We ran DFT-PBEsol on N atoms dispersed at random in the lattice interstices of orthorhombic titanium disilicide (TiSi<sub>2</sub>) in #70 (2.9 for every 100 atomic sites of the perfect crystal) and found that its density is 4.15 g/cm³ and its volume change from the perfect crystal with as many sites (uncertain by 0.5 points or more) is 1.9 %. We ran r2SCAN+rVV10 on the reaction [CH3O3S]* + Ru(tmm)(CO)3 → [CH3O3S]Ru(tmm)(CO)2* + CO (Ru(tmm)(CO)3 = tricarbonyl(trimethylenemethane)ruthenium) at a full inhibitor layer of methanesulfonic acid (bound by MeSO3H → CH3SO3* + ½ H2; 5.7 per nm²), less one molecule per cell, on bare Ru(0001) (1.57 nm² cell) (remark: not checked against measurements) and found that its transition-state energy (relative to the separated reactants) is 0.90 eV, its activation barrier (from the adsorbed state) is 1.56 eV, its reaction energy (from the separated reactants to the adsorbed products) is 0.34 eV and its reaction energy (from the separated reactants to the separated products) is 0.74 eV. When wurtzite-type AlN with calcium substituted on 8.33% and titanium on 8.33% of the cation sites ((0001) film, biaxial strain ε = -3%, one quasi-random cation arrangement in an Al<sub>40</sub>Ca<sub>4</sub>Ti<sub>4</sub>N<sub>48</sub> cell) is calculated with r2SCAN+rVV10, the effective coordination number of Al is 3.9, the mean bond length of Al is 1.871 Å, the effective coordination number of Ca is 4.0, the mean bond length of Ca is 2.211 Å, the effective coordination number of Ti is 4.0 and the mean bond length of Ti is 1.915 Å. When e + W(NH<sub>2</sub>)<sub>3</sub> → NH<sub>2</sub> + W(NH<sub>2</sub>)<sub>2</sub>+ + 2e (dissociative ionization, gas phase) is calculated with ωB97M-V//ωB97X-D3(BJ) (remark: not checked against measurements), the thermochemical threshold energy at 0 K is 10.65 eV. When the ligand transfer O* + Hacnac → O-H* + acnac* (acnac = 4-iminopent-2-en-2-olate), which hands acnac to a top Zr atom (originally bonded to 6 O) on clean m-ZrO<sub>2</sub>(-111) (A = 1.33 nm² per surface cell) is calculated with r2SCAN+rVV10 (remark: not checked against measurements), the adsorption energy before reaction (negative if bound) is -2.09 eV, the reaction energy (from the separated reactants to the product) is -2.09 eV and the reaction energy (from the separated reactants to the product, in the surface's lowest form found) is -2.37 eV. When ZnEt2 adsorbed on chlorinated rutile TiO2(110), with 2.6 terminal Cl and 2.6 bridging Cl per nm² (adsorbed as the whole molecule, 0.87 per square nanometre) is calculated with r2SCAN+rVV10 (remark: not checked against measurements; depends on the slab's thickness; at best metastable, as a reacted form is lower in r2SCAN+rVV10), the adsorption energy (negative if bound) is -1.07 eV. We ran ωB97M-V//ωB97X-D3(BJ) on the gas-phase dissociation TeMe(NHMe)⁻ → Te(NHMe)⁻ + CH3 (remark: not checked against measurements; the ion is at best metastable) and found that its dissociation energy at 0 K is 0.56 eV. When an O atom (in CO; bonded to C) of reacted Mo(CO)6 (split into C5MoO5 (on Co and Si) and CO (on Co)) on CoSi<sub>2</sub>(111) (bare, Si-Co-Si termination) (adsorption density 0.91 nm⁻²) is calculated with RPBE ΔSCF on r2SCAN+rVV10 geometries (remark: not checked against measurements; other products may be lower), the core-level O 1s binding-energy shift (relative to O bonded to C in gaseous hexacarbonylmolybdenum, after adding the adsorbate-free surface's work function) is -2.61 eV. We ran DFT-PBEsol on a single Mo adatom at a close-packed step on Mo(110) with 50% Ni in the edge row, at every other site (remark: the adatom is metastable, as it's lower once it enters or rearranges the surface; the added element's arrangement is assumed) and found that its distance to the nearest Mo atom (at the step's foot) is 2.38 Å, its Bader charge (at the step's foot) is -0.07 e and its magnitude of its Hirshfeld spin moment (at the step's foot) is 0.00 μB. We ran LAK on r2SCAN geometries on an O atom (bonded to 2 In and 1 Ga; 3.08 Å from the defect) at an O vacancy (charge +2; the missing O was bonded to 3 Ga; nearest metals Ga at 1.7 Å, Ga at 2.1 Å, Ga at 2.7 Å, Ga at 2.7 Å and In at 3.3 Å) in amorphous InGaZnO4 (cooled at 3 K/ps) (remark: such values missed their lab check; a learned potential made the glass; includes a lasting rearrangement of the glass) and found that its quadrupole coupling C_Q of ¹⁷O is -5.10 MHz. When W(NtBu)2(NMe2)2 adsorbed on Si(111), with one H on each top Si atom (adsorbed as the whole molecule, 0.65 per square nanometre) is calculated with HSE06-D3//r2SCAN+rVV10 (remark: not checked against measurements), the adsorption energy (negative if bound) is -0.76 eV. When the gas-phase dissociative ionization e⁻ + BMe(NH3) → B(NH3) + CH3⁺ + 2 e⁻ is calculated with r2SCAN-D4//ωB97X-D3(BJ) (remark: not checked against measurements), the thermochemical threshold energy at 0 K is 13.63 eV.